{"formula": "Zr3S2Te4", "sg": "P3m1, #156", "xc": "HSE06+D3(BJ)", "enthalpy of formation [eV per atom]": -1.31}
{"formula": "V2Ti3N4", "sg": "C2/m, #12", "xc": "PET-OMAD-S (machine-learned potential)", "enthalpy of formation [eV per atom]": -1.64}
{"formula": "Ti3RhIr8", "sg": "P2/m", "xc": "PBEsol", "enthalpy of formation [eV per atom]": -0.72}
{"formula": "Ag3Hg2In3Te4Se4", "sg": "P2", "xc": "PET-MAD-S 1.6 (machine-learned potential)", "enthalpy of formation [eV per atom]": -0.39}
{"formula": "BiIn3Ba", "sg": "I4mm, #107", "xc": "PET-OMAD-S (machine-learned potential)", "enthalpy of formation [eV per atom]": -0.34}
{"formula": "LuLiS2", "sg": "I41/amd, #141", "xc": "PBEsol", "enthalpy of formation [eV per atom]": -1.86}
{"formula": "GaZn4Ca5", "sg": "P4/mmm, #123", "xc": "PBEsol", "enthalpy of formation [eV per atom]": -0.26}
{"formula": "PdLaSiGe", "sg": "Amm2, #38", "xc": "PBEsol", "enthalpy of formation [eV per atom]": -0.90}
{"formula": "Co2La4Mg3", "sg": "P2/m, #10", "xc": "r2SCAN", "enthalpy of formation [eV per atom]": -0.05}
{"formula": "MoNbZr", "sg": "Imma, #74", "xc": "MACE-MPA-0 (machine-learned potential)", "enthalpy of formation [eV per atom]": -0.08}
{"formula": "Si4CSnGe2", "sg": "Cm, #8", "xc": "MACE-MPA-0 (machine-learned potential)", "enthalpy of formation [eV per atom]": 0.28}
{"formula": "BiSc3Te2", "sg": "Immm, #71", "xc": "PET-OMat-S (machine-learned potential)", "enthalpy of formation [eV per atom]": -0.95}
{"formula": "HfAsP", "sg": "P4/nmm, #129", "xc": "r2SCAN+SOC", "remark": "doubtful: it includes the strain energy of another functional's geometry", "enthalpy of formation [eV per atom]": -0.91}
{"formula": "Ag2BaF12", "sg": "P-4m2, #115", "xc": "mBEEF", "remark": "doubtful: it includes the strain energy of another functional's geometry", "enthalpy of formation [eV per atom]": -1.54}
{"formula": "SnGeO4", "sg": "Pmmm", "xc": "BEEF-vdW", "remark": "doubtful: it includes the strain energy of another functional's geometry", "enthalpy of formation [eV per atom]": -1.54}
{"formula": "AlMg2NaSe4", "sg": "I-42m, #121", "xc": "r2SCAN+rVV10", "remark": "doubtful: it includes the strain energy of another functional's geometry", "enthalpy of formation [eV per atom]": -1.32}
{"formula": "BiSb2As5Te6", "sg": "Pm, #6", "xc": "MACE-MPA-0 (machine-learned potential)", "enthalpy of formation [eV per atom]": -0.03}
{"formula": "Bi5Sc10Sb3Te2", "sg": "Amm2, #38", "xc": "PET-OMat-S (machine-learned potential)", "enthalpy of formation [eV per atom]": -0.83}
{"formula": "Mg5Bi", "sg": "R32", "xc": "MACE-MPA-0 (machine-learned potential)", "enthalpy of formation [eV per atom]": -0.03}
{"formula": "Ir5Cr", "sg": "Cmmm, #65", "xc": "mBEEF", "remark": "doubtful: it includes the strain energy of another functional's geometry", "enthalpy of formation [eV per atom]": -0.13}
{"formula": "CuRb2Cs3Sb2", "sg": "R-3m, #166", "xc": "mBEEF", "remark": "doubtful: it includes the strain energy of another functional's geometry", "enthalpy of formation [eV per atom]": -0.44}
{"formula": "SnWV", "sg": "I4/mmm, #139", "xc": "PET-OMat-S (machine-learned potential)", "enthalpy of formation [eV per atom]": -0.01}
{"formula": "ThSrBr6", "sg": "Pmma, #51", "case": "two-dimensional (2D) nanosheet, 1 layer", "xc": "rev-vdW-DF2", "remark": "doubtful: it includes the strain energy of another functional's geometry", "enthalpy of formation [eV per atom]": -2.13}
{"formula": "Cd2BaCs2O4", "sg": "C2/m, #12", "xc": "SevenNet-l3i5 (machine-learned potential)", "enthalpy of formation [eV per atom]": -1.42}
{"formula": "andalusite-type Al2GeO5", "xc": "r2SCAN", "enthalpy of formation [eV per atom]": -2.79}
{"formula": "In2ZnCu2Se4S", "sg": "Cm, #8", "xc": "AM05", "remark": "doubtful: it includes the strain energy of another functional's geometry", "enthalpy of formation [eV per atom]": -0.42}
{"formula": "Tl2PdNaF6", "sg": "I4/mmm, #139", "xc": "r2SCAN", "enthalpy of formation [eV per atom]": -1.99}
{"formula": "SnAuSb", "sg": "P213, #198", "xc": "LDA", "remark": "doubtful: it includes the strain energy of another functional's geometry", "enthalpy of formation [eV per atom]": -0.15}
{"formula": "AlBiAg2S4", "sg": "Pmn21, #31", "xc": "r2SCAN+D4", "enthalpy of formation [eV per atom]": -0.61}
{"formula": "W2NbTa", "sg": "F-43m, #216", "xc": "r2SCAN+SOC", "enthalpy of formation [eV per atom]": -0.06}
{"formula": "NiRhAgCu3", "sg": "I4/mmm", "xc": "HSE06", "remark": "doubtful: it includes the strain energy of another functional's geometry", "enthalpy of formation [eV per atom]": 0.05}
{"formula": "InAg2Au", "sg": "I4/mmm, #139", "xc": "r2SCAN+SOC", "remark": "doubtful: it includes the strain energy of another functional's geometry", "enthalpy of formation [eV per atom]": -0.12}